Calculated properties

Task: estimate the HISS result for MoRu<sub>7</sub> (11-20) (P-6m2) (5.4 Å slab).
Answer: E<sub>vac</sub> − E<sub>F</sub> 4.54 eV

Task: estimate the HSE06 result for InIrY<sub>2</sub> (110) (P4/mmm) (7.3 Å slab).
Answer: E<sub>vac</sub> − E<sub>F</sub> 3.60 eV

Task: estimate the HSE12s result for a (001)-oriented film of Mg<sub>3</sub>PdPt (approximately 9 Å in thickness, {110}-oriented in the parent tetragonal frame, zinc in place of the outermost magnesium).
Answer: E<sub>vac</sub> − E<sub>F</sub> 4.52 eV

Task: estimate the HSE06 result for the (11-20) surface of CaIrGaAl (R3m) (8.5 Å film).
Answer: E<sub>vac</sub> − E<sub>F</sub> 4.07 eV